First-principles data

compound, space group, system, theory, remark, result
cubic cadmium telluride (CdTe), #216, "in biaxial tension in (100), equal strains in the plane, free along its normal", DFT (r2SCAN), -, dilatation (V − V_0)/V_0 at ε_biaxial = 12% 2.1 %; dilatation (V − V_0)/V_0 at ε_biaxial = 14% 1.6 %; dilatation (V − V_0)/V_0 at ε_biaxial = 16% 1.2 %; dilatation (V − V_0)/V_0 at ε_biaxial = 18% 1.2 %
cubic ruthenium silicide (RuSi), #221, "in tension along [210], other stresses relaxed", DFT (r2SCAN), past the first instability in r2SCAN, volume change at 7.5% tensile strain 3.8 %; volume change at 10% tensile strain 5.2 %; volume change at 12.5% tensile strain 6.5 %; volume change at 15% tensile strain 7.7 %; volume change at 17.5% tensile strain 8.9 %; volume change at 20% tensile strain 10.2 %